Computed values

We ran r2SCAN meta-GGA on IrGe2 (Pnnm) and found that its ε_2^inter(3 eV) is 13 and its ε_2^inter(5 eV) is 15.

When Zr4C2S (R-3m) is calculated with r2SCAN meta-GGA, the magnetization M is 0.04 Bohr magnetons per atom.

We ran r2SCAN + spin-orbit coupling on C8H15N3O2S (P-1) and found that its magnitude of the valence-band spin splitting is 0.00 meV, its α (VB spin splitting) is 0.00 eV Å, its SOC-induced conduction-band spin splitting is 0.00 meV and its spin-splitting coefficient α for conduction electrons is 0.00 eV Å.

We ran r2SCAN meta-GGA on La2ZnAl (Fm-3m) and found that its cell volume per atom is 27.4 Å3/atom.